Computed values

PBEsol predicts that Ca₂ScNbO₆ (Pmm2) (remark: doubtful) has a direction-averaged hole mass m_h (harmonic mean) of 1.579 m₀.